Computed values

Compound; Space group; Theory; E_f [eV/atom]
MgGa₂O₄ (magnesium gallate); R3m; DFT (PBEsol); -2.19
ZnYPS; R-3m; rVV10; -1.23
BaRbSbCl₆; P312; HSE06 hybrid DFT; -1.78
Al₂GaTa; I4/mmm; r2SCAN meta-GGA; -0.35
In₅P₂As₂Sb; Imm2; PET-OMAD-S (machine-learned potential); -0.16
ordered Hg₀.₅Zn₀.₅Se; R3m; HSE06 hybrid DFT; -0.57
CuNiTi; I4mm; r2SCAN-L; -0.30
Ga₂B₄N₃P₃; C222; DFT-LDA; -0.38
ordered Sn₀.₁₂₅Ge₀.₇₅Si₀.₁₂₅; R3m; r2SCAN meta-GGA; 0.05
LiZrIrSn; F-43m; MS2; -0.84
BaCu2O3; Cmmm; DFT (PBEsol); -1.33
Hf₂AlNaO₆; R3; HSE06 hybrid DFT; -3.17
OsLaNaH₆; F-43m; RPA@r2SCAN; -0.49
Nb₅HfC₃N₃; P3m1; r2SCAN-L; -0.97
Ag2HgI4; P-42m; DFT-LDA; -0.52
MgPb2S2Se; I4/mmm; r2SCAN meta-GGA; -0.92